Simulation summary

TiMoGe (P4/nmm) by LDA => density of states N(E) averaged over approximately E$_{F}$ ± 0.2 eV 0.896 states/eV per atom
Lu$_{2}$AsBi (R$\bar{3}$m), (0001) in-plane biaxial strain of +2.4%, no out-of-plane cell relaxation by PBEsol+D3 => density of states N(E) averaged over approximately E$_{F}$ ± 0.2 eV 0.167 states/eV per atom, average Fermi velocity 6.658 10⁵ m/s
TiZr$_{2}$V (F$\bar{4}$3m), constrained to the TiNb$_{2}$V lattice by LDA => density of states N(E) averaged over approximately E$_{F}$ ± 0.2 eV 1.755 states/eV per atom, average Fermi velocity 3.334 10⁵ m/s, Drude plasma energy ħω_p averaged over directions 6.198 eV, ρ × λ (directional average) 5.123 10⁻¹⁶ Ω m²
L12 Pt$_{3}$Sn (Pm$\bar{3}$m), +0.5% biaxial strain parallel to (111) by rMS-RPBEl => density of states N(E) averaged over approximately E$_{F}$ ± 0.2 eV 0.312 states/eV per atom, average Fermi velocity 3.187 10⁵ m/s, energy relative to the unstrained structure 0.785 meV/atom, average in-plane stress (tensile positive) 1.630 GPa
ordered Ti$_{0.75}$Zr$_{0.25}$ (P$\bar{6}$m2) by HSE06 => density of states N(E) averaged over approximately E$_{F}$ ± 0.2 eV 0.544 states/eV per atom, average Fermi velocity 3.842 10⁵ m/s
W$_{4}$NiGaC$_{2}$ (P$\bar{6}$m2) by vdW-DF-cx (remark: doubtful: the average over energy may be far from the value at the Fermi level itself, and can even change the other way) => density of states N(E) averaged over approximately E$_{F}$ ± 0.2 eV 0.680 states/eV per atom
LaPtSi (I4$_{1}$md), (001) in-plane biaxial strain of -1.5%, no out-of-plane cell relaxation by HSE06 => density of states N(E) averaged over approximately E$_{F}$ ± 0.2 eV 0.463 states/eV per atom, energy relative to the unstrained structure 7.675 meV/atom, average in-plane stress (tensile positive) -3.877 GPa
LaAl2Si2 (P-3m1), on the lattice of MgAl2Si2 by r2SCAN => density of states N(E) averaged over approximately E$_{F}$ ± 0.2 eV 0.318 states/eV per atom
MgY2Cu (P4/mmm), on the lattice of MgY2Ag by PBEsol => density of states N(E) averaged over approximately E$_{F}$ ± 0.2 eV 1.129 states/eV per atom, average Fermi velocity 2.560 10⁵ m/s, Drude plasma energy ħω_p averaged over directions 3.396 eV, intraband plasma frequency ω$_{p}$ (E ∥ ab) 3.616 eV, ħω_p,c 2.908 eV, ρ × λ (directional average) 14.45 10⁻¹⁶ Ω m²
Pt$_{2}$AgSn (Fm$\bar{3}$m) by rev-vdW-DF2 => density of states N(E) averaged over approximately E$_{F}$ ± 0.2 eV 0.437 states/eV per atom, average Fermi velocity 8.590 10⁵ m/s
NbPd (Pmma) by r2SCAN => density of states N(E) averaged over approximately E$_{F}$ ± 0.2 eV 0.938 states/eV per atom, average Fermi velocity 3.837 10⁵ m/s
Ga$_{2}$AlBSb$_{4}$ (P3m1) by r²SCAN+SOC => density of states N(E) averaged over approximately E$_{F}$ ± 0.2 eV 0.026 states/eV per atom
Mg$_{2}$Y (Fd$\bar{3}$m) by HSE12s (remark: doubtful) => density of states N(E) averaged over approximately E$_{F}$ ± 0.2 eV 0.798 states/eV per atom
CsCl-type RhAl, -3% biaxial strain parallel to (110) by r²SCAN+rVV10 => density of states N(E) averaged over approximately E$_{F}$ ± 0.2 eV 0.266 states/eV per atom, average Fermi velocity 5.647 10⁵ m/s, energy relative to the unstrained structure 35.30 meV/atom, average in-plane stress (tensile positive) -15.13 GPa
WNbO4 (Imm2) by WC => density of states N(E) averaged over approximately E$_{F}$ ± 0.2 eV 0.353 states/eV per atom
TiPtCu (P4/nmm) by r2SCAN => density of states N(E) averaged over approximately E$_{F}$ ± 0.2 eV 0.379 states/eV per atom, Drude plasma energy ħω_p averaged over directions 4.108 eV, intraband plasma frequency ω$_{p}$ (E ∥ ab) 4.497 eV, ħω_p,c 3.191 eV, ρ × λ (directional average) 15.36 10⁻¹⁶ Ω m², in-plane ρ$_{0}$ × λ (⊥ c) 13.08 10⁻¹⁶ Ω m²
HfAg$_{3}$S$_{4}$ (P$\bar{4}$3m) by HISS => density of states N(E) averaged over approximately E$_{F}$ ± 0.2 eV 0.595 states/eV per atom, G$_{VRH}$ 9.68 GPa, polycrystalline Young's modulus (Hill) 25.37 GPa, stiffness matrix element C11 47.93 GPa, stiffness matrix element C12 9.55 GPa, stiffness matrix element C44 5.89 GPa
Si$_{2}$CGe (P$\bar{4}$m2) by LDA => density of states N(E) averaged over approximately E$_{F}$ ± 0.2 eV 0.093 states/eV per atom
NbAl (P4/nmm) by r²SCAN+SOC => density of states N(E) averaged over approximately E$_{F}$ ± 0.2 eV 0.702 states/eV per atom, average Fermi velocity 4.047 10⁵ m/s
Ga$_{3}$PSb$_{2}$ (P3m1), under 2 GPa pressure by r²SCAN+D3(BJ) => density of states N(E) averaged over approximately E$_{F}$ ± 0.2 eV 0.028 states/eV per atom
Cu$_{2}$Ag$_{5}$ (C2/m) by PBEsol => density of states N(E) averaged over approximately E$_{F}$ ± 0.2 eV 0.279 states/eV per atom, G$_{VRH}$ 32.77 GPa, polycrystalline Young's modulus (Hill) 90.64 GPa, VRH Poisson's ratio 0.383, polycrystalline longitudinal sound velocity 4.078 km/s, S-wave velocity of the polycrystalline material 1.776 km/s
CuPtSb (F$\bar{4}$3m) by HSE06 => density of states N(E) averaged over approximately E$_{F}$ ± 0.2 eV 0.367 states/eV per atom, average Fermi velocity 11.16 10⁵ m/s
FeRh3Al2 (P4/mmm), -1.5% uniaxial strain along [100] by optPBE-vdW => density of states N(E) averaged over approximately E$_{F}$ ± 0.2 eV 0.532 states/eV per atom, spin polarisation of the electronic states near the Fermi level -65.33 %, largest single-site spin moment (m$_{max}$) 3.118 μB, energy relative to the unstrained structure 1.930 meV/atom, applied uniaxial stress (σ > 0 for tension) -3.030 GPa
Sr$_{3}$InO (Pm$\bar{3}$m), (001) in-plane biaxial strain of +2%, no out-of-plane cell relaxation by r2SCAN => density of states N(E) averaged over approximately E$_{F}$ ± 0.2 eV 0.819 states/eV per atom, Drude plasma energy ħω_p averaged over directions 3.077 eV, intraband plasma frequency ω$_{p}$ (E ∥ ab) 3.010 eV, ħω_p,c 3.207 eV, ρ × λ (directional average) 22.18 10⁻¹⁶ Ω m², in-plane ρ$_{0}$ × λ (⊥ c) 23.83 10⁻¹⁶ Ω m²